Calculations on a Zn atom (with a share of the trapped electrons; neighbours O at 1.96, 2.21 and 2.31 Å; nearest metal Zn at 2.53 Å; 1.57 Å from the defect) at an O vacancy holding one H (charge -1; as H on metal; the missing O was bonded to 2 Ga and 2 Zn; nearest metals Zn at 1.3 Å, Zn at 1.6 Å, Ga at 2.3 Å, In at 2.8 Å and Ga at 3.2 Å) in amorphous InGaZnO4 (cooled at 3 K/ps) with DFT (r2SCAN) (remark: a learned potential made the glass; it may ionize in a larger cell; metals trap two of the electrons, and in HSE06 such forms are almost never as stable as charge +1) yield an increase in s-electron count within the atomic sphere relative to the same atom without the defect of 0.07.